DFT results

TaV5S2 [Immm]; r²SCAN; single-crystal elastic constant C44: 87.3 GPa; single-crystal elastic constant C55: 67.6 GPa; single-crystal elastic constant C66: 104 GPa
monoclinic PuBa2PoO6 [C2/m, no. 12]; HSE; calculated lowest direct bandgap: 3.20 eV
monoclinic Ni3Ba2O8 [C2/m, no. 12]; r²SCAN + SOC; energy separation of the spin-split valence bands: 0.00 meV; k-linear spin-splitting coefficient of the valence band: 0.00 eV Å; CB spin splitting: 0.00 meV; conduction band spin splitting parameter αc: 0.00 eV Å
trigonal NbHfLaO6 [P-31c, no. 163]; r²SCAN; single-crystal elastic constant C11: 277 GPa; single-crystal elastic constant C12: 141 GPa; single-crystal elastic constant C13: 94.5 GPa; single-crystal elastic constant C33: 151 GPa; single-crystal elastic constant C44: 54.7 GPa; single-crystal elastic constant C15: 21.0 GPa